Simulation summary

Formula  Case  Functional  Remark  Electron affinity from the bulk band edge for the surface with the higher vacuum level [eV]  Electron affinity measured from the bulk EC to the lower of the two surface vacuum levels [eV]
isolated slab with 6 metal-atom layers built from bulk antipolar Pbca Hf₀.₅Zr₀.₅O₂ in the (001) orientation  bare slab biaxially strained by +3%, Hf and Zr on alternating cation planes, indices based on a 10.0 × 5.2 × 5.1 Å unit cell  one-shot HSE06 on r2SCAN+rVV10 orbitals and geometries  not checked against measurements; it may have no barrier to the lower form; only metastable; the k-mesh can miss a band edge  3.57  3.41